compound; system; theory; remark; result
amorphous indium gallium zinc oxide with an atomic ratio of In:Ga:Zn = 5:1:3; In atom (bonded to 5 O at 2.07 to 2.20 Å), no defects, quench #3; r²SCAN; "such values missed their lab check, which had only other elements; a learned potential made the glass"; "¹¹⁵In C_Q -215 MHz; quadrupolar asymmetry 0.68"
a-InGaZnO4; "In atom (bonded to 6 O; to 5 O without the defect; 3.77 Å from the defect) at an O vacancy holding one H (charge -1; as H on metal; the missing O was bonded to 2 In, 1 Ga and 1 Zn; nearest metals In at 1.6 Å, In at 2.0 Å, Zn at 2.2 Å, Ga at 3.3 Å and Ga at 3.4 Å)"; HSE06 on r²SCAN geometries; "such values missed their lab check, which had only other elements; a learned potential made the glass; metals trap two of the electrons, and in HSE06 such forms are almost never as stable as charge +1"; ¹¹⁵In C_Q 288 MHz
amorphous indium gallium zinc oxide with an atomic ratio of In:Ga:Zn = 4:2:3; "In atom (bonded to 4 O; 2.71 Å from the defect) at interstitial H (charge +1; as a hydroxyl; nearest metals Zn at 2.4 Å, In at 2.5 Å, Zn at 2.6 Å, In at 2.7 Å and Ga at 3.0 Å)"; r²SCAN; "such values missed their lab check, which had only other elements; a learned potential made the glass; the sign means little, as η is near 1"; "¹¹⁵In C_Q -225 MHz; quadrupolar asymmetry 0.94"
a-In2O3; "In atom (with a share of the trapped electrons; neighbours O at 2.15, 2.23, 2.24, 2.36 and 2.36 Å; nearest metal In at 2.85 Å; 3.03 Å from the defect) at interstitial H (charge -1; as a hydroxyl; nearest metals In at 2.2 Å, In at 2.4 Å, In at 2.5 Å, In at 3.0 Å and In at 3.4 Å)"; r²SCAN; "such values missed their lab check, which had only other elements; a learned potential made the glass; it may ionize in a larger cell; metals trap two of the electrons, and in HSE06 such forms are almost never as stable as charge +1"; "¹¹⁵In C_Q -63 MHz; quadrupolar asymmetry 0.84"